Simulation summary

According to r2SCAN, H_i in a melt-quenched a-InGaZnO4 model, dT/dt = -3 K/ps during the quench (averaged over sites) (remark: a learned potential made the glass; not checked against measurements; leaves out levels buried in the valence band, so may be too shallow; some of its traps are shallow in r2SCAN, and may ionise in a larger cell) has a filled Kohn-Sham defect level relative to the conduction band minimum (charge -1, as a hydroxyl beside two trapped electrons) of -0.32 eV.